Computed values

## (101)-oriented alpha-cristobalite SiO₂ with 4.9 Q3 Si-OH surface sites per nm², band of the antisymmetric Hf-O stretch of OH bonded to Hf (one mode per cell) at the reacting site before the step Hf-O-H* + Hf(NMe2)4 → Hf-O-Hf(NMe2)3* + HNMe2 (earlier: HfCl4 binds at O-H and loses Cl as HCl, then H2O replaces the grafted group's Cl with OH, releasing HCl (three times)), 1.6 nm² cell
r2SCAN+rVV10 results
remark: such values missed their lab check in r2SCAN+rVV10; less sure, as it couples to atoms that were held
harmonic wavenumber: 552 cm-1
harmonic wavenumber with D in place of H: 535 cm-1